We ran HISS on O_{i} in beta-trisilicon tetranitride (overall spin moment 1 μB when the defect charge is +1, 0 μB when it is 0, metastable arrangement when it is 0) (remark: from an extrapolated curve; such barriers missed their lab check, and real ones can be far lower) and found that its classical hole-capture energy barrier from the crossing of the configuration-coordinate curves, initial charge 0 is 0.00 eV.

When polar orthorhombic (Pca21) Hf0.5Zr0.5O2 with Ga on 3.12% of the cation sites and Ta on 3.12% of the cation sites (no applied stress, one SQS realization with cell contents Hf15Zr15GaTaO64) is calculated with r2SCAN+rVV10, the effective coordination number of tantalum is 6.5, the mean bond distance of Ta to its bonded neighbours is 2.043 angstrom, the effective coordination number of oxygen is 3.4 and the mean bond distance of O to its bonded neighbours is 2.128 angstrom.

When the reaction Al(iPr-amd)Cl* → Al(iPr-amd)* + Cl* on Al/Co-terminated CoAl(110) (iPr-amd: N,N'-diisopropylacetamidinate) is calculated with harmonic transition-state theory on RPBE//rev-vdW-DF2 (remark: the program warned about an electronic state), the 200 °C forward rate constant, log10(k/s⁻¹) is 10.5, the 300 °C forward rate constant, log10(k/s⁻¹) is 10.9, the 400 °C forward rate constant, log10(k/s⁻¹) is 11.2 and the log10(k_rev/s⁻¹) at 300 °C, per site at unit coverages is 10.2.

We ran r2SCAN + Landauer transport on B at the Σ5 (210)[001] symmetric tilt grain boundary in bcc Mo (substituting for Mo, 1.13 solute atoms per nm²) (remark: this method missed its lab check on pure metals' clean boundaries; the solute changed the boundary's structure; may not be converged) and found that its additional specific resistance due to the solute is -0.083 fΩ m², its area-specific resistance is 0.863 fΩ m², its average reflection probability R is 51.1 % and its conductance per area from the Landauer formula is 0.5924 ×10¹⁵ S/m².

We ran r2SCAN on an In atom (bonded to 5 O; 3.93 Å from the defect) at an O vacancy (charge 0; the missing O was bonded to 4 In; nearest metals In at 1.6 Å, In at 1.8 Å, In at 2.2 Å, In at 2.5 Å and In at 3.6 Å) in In2O3 (amorphous) (remark: not checked against measurements; a learned potential made the glass; with the core hole its sign may differ) and found that its ΔEB(In 1s, initial state) with respect to the pristine-film In average is 0.23 eV and its initial-state indium 1s core-electron binding energy minus that of the same atom without the defect is 0.08 eV.

We ran PBEsol on HSE06 geometries on Se_{O} in wurtzite zinc monoxide (P6_3mc, hexagonal) (charge +1, spin 1/2, about C1 symmetry, nucleus: Zn with 3 O at 1.92 to 1.93 Å and 1 Se at 2.49 Å, 2.49 Å from the atom with the most spin) (remark: the isotropic part lacks core polarization) and found that its isotropic hyperfine coupling constant of ⁶⁷Zn is -10.7 MHz and its ⁶⁷Zn anisotropic hyperfine constant b (A∥ = a + 2b) is 3.31 MHz.

When ZnO (P63mc) with Hf on 6.25% of the Zn sites (2.6×10²¹ cm⁻³) (periodic array of neutral dopants, at the undoped r2SCAN lattice, no spin-orbit coupling) is calculated with TASK on r2SCAN geometries (remark: not checked against measurements), the number of free electrons per dopant atom is 2.

We ran optB88-vdW//rev-vdW-DF2 on the reaction TiBr4(g) + 3/2 SiH4(g) → TiSi(s) + 1/2 SiBr2(g) + 3/2 H2(g) + 3 HBr(g) (remark: this method missed its lab check, putting depositions too far uphill) and found that its E_elec(products) − E_elec(reactants) is 3.44 eV, its free energy change of the reaction at 200 °C, 1 bar of each gas is 1.86 eV, its free energy change of the reaction at 300 °C, 1 bar of each gas is 1.56 eV and its free energy change of the reaction at 400 °C, 1 bar of each gas is 1.26 eV.

When Ru(0001) with adsorbed CO is calculated with rev-vdW-DF2, the closest C(ads)–Ru(surf) contact is 1.89 angstrom and the carbon–oxygen bond length in the adsorbate is 1.16 angstrom.

When the 90 O atoms in amorphous InGaZnO_x (In/Ga/Zn molar ratio 2/1/3) (defect-free, melt-quenched sample 2) is calculated with r2SCAN with semicore states (remark: such values missed their lab check; a learned potential made the glass), the absolute oxygen-17 quadrupolar coupling C_Q averaged over all oxygen atoms is 3.17 MHz, the mean oxygen-17 quadrupolar coupling magnitude C_Q for the 27 atoms with 3 metal nearest neighbours is 4.28 MHz and the mean oxygen-17 quadrupolar coupling magnitude C_Q for the 63 atoms with 4 metal nearest neighbours is 2.70 MHz.

We ran r2SCAN on an O atom (bonded to 1 Ga and 3 Zn; 2.83 Å from the defect) at interstitial H (charge -1; as H on metal; nearest metals Ga at 1.6 Å, Ga at 2.3 Å, Zn at 2.6 Å, Zn at 3.1 Å and Zn at 3.3 Å) in amorphous InGaZnO_x (In/Ga/Zn molar ratio 1/3/6) (remark: such values missed their lab check; a learned potential made the glass; usually not the lowest form at this charge; the sign means little, as η is near 1) and found that its ¹⁷O quadrupole coupling C_Q (eQV_zz/h) is -1.76 MHz and its quadrupolar asymmetry is 0.90.

When COOH(ads) → CO2(ads) + H(ads) on Al3Sc(111) with mixed Al/Sc termination is calculated with RPBE//rev-vdW-DF2 (remark: not checked against measurements), the reaction energy with each species adsorbed separately is -0.54 eV.

When TiO2 (rutile) ((100) film strained 25% of the way to the lattice of WO2, space group Pnnm) is calculated with r2SCAN+rVV10 (remark: not checked against measurements), the average Ti–ligand bond length is 1.950 angstrom, the d_min of Ti bonds is 1.935 angstrom, the Ti effective coordination number is 6, the max. Ti displacement from ideal site is 0.00 angstrom and the max. O displacement from ideal site is 0.03 angstrom.

We ran scalar-relativistic CCSD(T) on an isolated neutral Rb–Ru atom pair (head-on impact, CM-frame energies, lowest electronic state obtained) (remark: not checked against measurements) and found that its internuclear separation at closest approach for E = 1 eV is 2.080 angstrom, its internuclear separation at closest approach for E = 3 eV is 1.868 angstrom, its internuclear separation at closest approach for E = 10 eV is 1.641 angstrom, its internuclear separation at closest approach for E = 30 eV is 1.412 angstrom, its internuclear separation at closest approach for E = 100 eV is 1.141 angstrom and its internuclear separation at closest approach for E = 300 eV is 0.905 angstrom.

When gaseous Sb(OiPr)3 is calculated with PBE0-D3(BJ), the closest Sb-O separation between the central atom and its ligands is 1.939 angstrom, the largest Sb-O separation between central Sb and a ligand O is 1.959 angstrom, the intrinsic atomic orbital partial charge on the central antimony is 1.44 e and the Bader charge of the central Sb atom is 1.91 e.

When an isolated neutral B–I atom pair (head-on impact, CM-frame energies, lowest electronic state obtained) is calculated with scalar-relativistic ωB97M-V (remark: not checked against measurements), the internuclear separation at closest approach for E = 1000 eV is 0.4107 angstrom and the internuclear separation at closest approach for E = 3000 eV is 0.2577 angstrom.